With r2SCAN, we obtain for Y2MgGe2 (P4/mbm) an average volume per atom of 22.4 Å^3/atom.
With r²SCAN+rVV10, we obtain for CdV2O5 (Pmmn) a maximum local magnetic moment of 0.70 μB, a magnetization of 0.00 T and a lowest energy among non-FM spin configurations, referenced to FM of -11 meV per magnetic atom.